Calculated properties

TaVO5 (P2/m), at 10 GPa by r2SCAN0 → calculated band gap 2.53 eV
monoclinic Se₆Ti₂W (C2/m) by SCAN → calculated band gap 0.00 eV
orthorhombic O₉STe₂ (Cmmm), external pressure of 8 GPa by DFT (PBEsol) → calculated band gap 0.00 eV
rhombohedral Bi₂Te₃ (R3̄m) by GW (G0W0 from PBE) → calculated band gap 0.46 eV; vs measured: band gap = 0.13 eV (trigonal)
MgO, ultrathin sheet by RPBE → calculated band gap 2.86 eV
columbite-type CaNb₂O₆ by DFT-LDA → calculated band gap 3.68 eV
rhombohedral CdSe₂Sn (R3̄m), with the lattice vectors of PbSnSe₂ by DFT (PBE) → calculated band gap 0.20 eV
trigonal S₂Se₂SnZr (P3m1) by r2SCAN meta-GGA → calculated band gap 0.87 eV
double perovskite Ba₂MoO₆Zn by DFT-LDA → calculated band gap 2.18 eV
cubic ordered CuI₀.₂₅Cl₀.₇₅ (P4̄3m), biaxial ε_∥ = -1%, (111) plane by PBE0 (remark: doubtful: the pseudopotential, basis or grid may have caused an error) → calculated band gap 2.26 eV
cubic CoCuNb₆ (Pm3̄) by DFT-LDA → calculated band gap 0.00 eV
orthorhombic Al₆Ru₃Ti (Amm2), (010) plane strained biaxially by +2%, remaining dimensions unchanged by DFT (PBE) → calculated band gap 0.00 eV
tetragonal AgH₈Li₃N₄ (I4̄) by DFT (PBEsol) → calculated band gap 1.76 eV
rhombohedral ordered Si₁.₅Ge₁.₅N₄ (R3), uniaxial strain ∥ [0001]: +3% by HSE06 hybrid DFT → calculated band gap 4.14 eV
B4 MgS by vdW-DF-cx → calculated band gap 3.43 eV
trigonal ordered AlP₀.₅Sb₀.₅ (P3m1) by GW (G0W0 from PBE) → calculated band gap 0.80 eV
Sn2GeSi3N8 (Pm) by DFT (PBEsol) → calculated band gap 1.98 eV
tetragonal Al₄PdZn (I422), biaxial ε_∥ = +2.4%, (100) plane by DFT (PBE) → calculated band gap 0.00 eV
Ag2CO3 (P21/m), -2.4% uniaxial strain along [010] by GW (G0W0 from PBE) → calculated band gap 1.80 eV; vs measured: unstrained Ag2CO3 (monoclinic, P21/m): band gap = 2.5 eV
cubic BaO₃Zr (Pm3̄m), with the lattice vectors of BaMoO₃ by WC → calculated band gap 3.29 eV; vs measured: unstrained BaO3Zr (cubic perovskite, Pm-3m): band gap = 5.3 eV
MoS₄Ta, ultrathin sheet, +1.6% in-plane biaxial strain by WC → calculated band gap 0.00 eV
monoclinic ordered Mg₀.₃₇₅Cd₀.₁₂₅Zn₀.₅Se (Pm) by HSE06@PBE → calculated band gap 2.31 eV
orthorhombic La₂Na₂O₃Se (Imm2) by PBE+D3(BJ) → calculated band gap 2.37 eV
hexagonal Al₂CO (P6̄m2) by HSEsol → calculated band gap 2.77 eV
ZnMoS (Pnma), on the lattice of ZnBiS by r2SCAN meta-GGA → calculated band gap 0.25 eV
monoclinic CO₆Si₂ (C2), uniaxial strain ∥ [010]: +2% by HSE06@PBE → calculated band gap 7.99 eV
rock-salt ClLi (Fm3̄m), under uniaxial strain of +1.6% in the [001] direction, other dimensions fixed by GW (G0W0 from PBE) → calculated band gap 8.95 eV; vs measured: unstrained ClLi (NaCl structure, Fm-3m): band gap = 9.5 eV (approximate value)
rhombohedral CdF₆Pt (R3̄), with the lattice vectors of ZnPtF₆ by PW91 → calculated band gap 2.27 eV
orthorhombic ordered Sn₀.₂₅Ge₀.₂₅Si₀.₅O₂ (Cmm2), biaxial ε_∥ = -3%, (001) plane by HSE06@PBE → calculated band gap 4.85 eV
trigonal ordered Mg₀.₂₅Cd₀.₂₅Zn₀.₅S (P3m1), biaxial ε_∥ = -1%, (0001) plane by PBEsol+D3(BJ) → calculated band gap 1.53 eV
4H-ZnS (P63mc), +4.5% shear strain between [11-20] and [1-100] by HSE06@PBE → calculated band gap 3.33 eV; vs measured: unstrained ZnS (4H, P63mc): band gap = 3.85 eV
SnZnS2 (Pm), +2% uniaxial strain along [100] by HSE03 (remark: doubtful: the step to a band edge, which was taken from another method's bands, may not hold here) → calculated band gap 0.22 eV